First-principles data

BN, two-dimensional structure / rev-vdW-DF2 / ionization energy: 5.97 eV
SbBiSeTe2, sheet, two layers, turned 180°, Te over Se / r2SCAN+rVV10 (remark: doubtful) / ionization energy: 5.09 eV